formula	space group	system	functional	result
AgRb<sub>2</sub>Br<sub>7</sub>	I4/mmm	-	LAK	formation energy -1.06 eV atom⁻¹
Bi<sub>2</sub>Hg<sub>3</sub>S<sub>2</sub>Cl<sub>8</sub>	C2/m	under biaxial strain of +0.8% in the (100) plane	r²SCAN+D3(BJ)	electron band mass 1.36 m_0
Ag<sub>6</sub>SbPS<sub>6</sub>	R3	-	rSCAN	electron band mass 0.43 m_0
Ni<sub>6</sub>PdPt<sub>2</sub>Fe<sub>3</sub>	Pmm2	under an applied pressure of 10 GPa	hybrid DFT (HSE06)	total magnetic moment per atom 1.37 Bohr magnetons per atom
In<sub>2</sub>YAgI<sub>6</sub>	R3	-	DFT (r2SCAN)	formation energy -1.04 eV atom⁻¹
Sc3InGa2Al4P10	C2	-	DFT-PBEsol	volume 22.2 Å³/atom
CCl<sub>2</sub>F<sub>2</sub>	Fdd2	under an applied pressure of 4 GPa	TASK	calculated E<sub>g</sub>^dir 6.850 eV
VAu<sub>2</sub>BaSe<sub>4</sub>	I222	collinear AFM, moments changing sign from one (001) plane to the next	DFT-PBEsol	N(E) within ~0.4 eV of E<sub>F</sub> 0.364 states/eV per atom; largest local spin magnetic moment μ<sub>spin</sub> 0.986 Bohr magnetons; energy relative to the solution obtained from ferromagnetic initial spins 31.99 meV per V atom